Computed values

Formula & Space group & System & Theory & Remark & Result \\
\hline
Li$_2$HgSiTe$_4$ & No. 121 & gap: HSE06, wavelength: 2000, thickness: 500 & r2SCAN+rVV10 with independent particles and HSE06's gap & - & high-frequency dielectric constant ε$_∞$ in the independent-particle approximation 7.57 \\
beta-diboron trioxide & - & gap: HSE06, wavelength: 589, thickness: 500 & r2SCAN with independent particles and HSE06's gap, where absorption reaches 1 per μm & by direct transitions alone, 0.29 eV above the indirect gap & absorption onset (α = 1 μm⁻¹) 10.92 eV \\
KAlH$_2$F$_2$ & No. 123 & - & r2SCAN+rVV10 & - & calculated band gap 4.72 eV \\
intermetallic YCu$_5$Sn & No. 62 & - & r2SCAN meta-GGA & - & heat of formation -0.27 eV/atom \\